First-principles data

Formula & Space group & Case & lab value & Functional & Result \\
\hline
PaLi3S4 & P2/c & - & - & hybrid DFT (HSE06) & theoretical band gap 2.8 eV \\
h-boron nitride & - & Tl(B) & - & the study of a defect (r2SCAN+rVV10, against HSE06's band edges) & defect formation energy at mid-gap under the most favorable growth conditions 7.87 eV \\
Sc4ZrN5 & I4/mmm & - & - & DFT (r2SCAN) & theoretical band gap 0.0 eV \\
neodymium orthoferrite (NdFeO3) & - & - & density 7.007 g/cm³ (perovskite, from unit-cell volume) & DFT (r2SCAN) & theoretical density 6.94 g/cm³; decomposition energy ΔE_d (compound minus competing phases) -25 meV atom⁻¹ \\
wurtz-kesterite SnZnLi2S4 & - & - & - & the study of doping limits (r2SCAN, against HSE06's band edges) & n-type doping limit below the conduction band minimum 0.97 eV; p-type Fermi-level pinning energy above the valence-band maximum 0.89 eV; larger of the n-type and p-type doping limits 0.97 eV \\
MoF3 (molybdenum trifluoride) & R-3c & - & - & r2SCAN+rVV10 & G-modulus 19 GPa; Young modulus 49 GPa \\
ZrTiAs & I4/mmm & (114) surface & - & r2SCAN+rVV10 & surface energy γ 2.1 J/m^2 \\
Ir2SrGe2 & I4/mmm & - & - & DFT (PBEsol) & magnetization M 0.0 μB per atom \\